Calculated properties

Within r2SCAN, Cu2AlO2 in P-3m1 is found to have a calculated band-gap energy of 0.00 eV. HfSeS in P-3m1 was studied in HSE06, where its calculated band-gap energy equals 1.08 eV. Within r2SCAN+rVV10, CsCuZnAl4Ge4S12 in I-4 is found to have a calculated band-gap energy of 2.12 eV. Ba31CaTi7SiN32 in P1 was studied in r2SCANh, where its calculated band-gap energy equals 1.93 eV. AlGeSe in P-3m1 was studied in HSE06+D3, where its calculated band-gap energy equals 1.08 eV. Be3(PO4)2 in C2/c was studied in HSE06, where its calculated band-gap energy equals 8.60 eV. AgMg2GaS4 in I-42m was studied in HSE06, where its calculated band-gap energy equals 3.27 eV. Cd2Zn2PSe2I in Pc (start: r²SCAN) was studied in GW (G₀W₀@r2SCAN), where its calculated band-gap energy equals 2.38 eV. TaTeI3 in C2/c was studied in HSE06, where its calculated band-gap energy equals 1.62 eV. Within HSE06+D3, Mg7Ga8SnSe12S8 in Pc is found to have a calculated band-gap energy of 0.65 eV. Within HSE06, GdSc23Te12S24 in Pmm2 is found to have a calculated band-gap energy of 1.53 eV. Experimentally, MgSe (zinc blende, F-43m) has a band gap of 4.05 eV (300 K). MgSe in P63/mmc was studied in HSE06, where its calculated band-gap energy equals 2.88 eV. Mo2Co2BeSi in Cmcm was studied in r2SCAN, where its calculated band-gap energy equals 0.00 eV. Mg14CdZnO16 in P4/mmm was studied in HSE06, where its calculated band-gap energy equals 4.56 eV. Within r2SCAN, CeCu4Ag in F-43m is found to have a calculated band-gap energy of 0.00 eV. Within r2SCAN+U, Li2FeTiO4 in Imma is found to have a calculated band-gap energy of 0.96 eV. Within r2SCAN, Ti3Sn7O20 in Cmmm is found to have a calculated band-gap energy of 2.37 eV. Within G0W0 with spin-orbit coupling, SrZnAsH in P4/nmm is found to have a calculated band-gap energy of 1.56 eV. Within r2SCAN+rVV10, Rb2CuP in Cmcm is found to have a calculated band-gap energy of 1.29 eV. La3CdP3Te in R3m was studied in evGW0, where its calculated band-gap energy equals 0.55 eV. FrTh2As3 in P63/mmc was studied in r2SCAN+rVV10, where its calculated band-gap energy equals 0.98 eV. Within r2SCAN, CsGaS2-mC16 is found to have a calculated band-gap energy of 3.76 eV. Ca7CuMg16F48 in C2/m was studied in r2SCAN0, where its calculated band-gap energy equals 6.28 eV. Within r2SCAN, ZnAlBO4 in Pnma is found to have a calculated band-gap energy of 4.99 eV. Pb3CdS4 in R-3m was studied in HSE06, where its calculated band-gap energy equals 1.08 eV. Y7Cr8O24 in Cm was studied in HSE06, where its calculated band-gap energy equals 1.03 eV. Within HSE06, Ca3TeSe2 in Pmmn is found to have a calculated band-gap energy of 2.30 eV. Within HSE06, CaMgS2 in R-3m is found to have a calculated band-gap energy of 3.77 eV. Within HSE06, Na3TlF6 in P21/c is found to have a calculated band-gap energy of 5.60 eV. sarcopside-type Mg3(PO4)2 was studied in DD-r2SCANH, where its calculated band-gap energy equals 9.84 eV. Zr2GeTe2 in P-3c1 was studied in HSE06, where its calculated band-gap energy equals 0.00 eV. Within r2SCAN+rVV10, MgW2O6 in P42/mnm is found to have a calculated band-gap energy of 1.28 eV.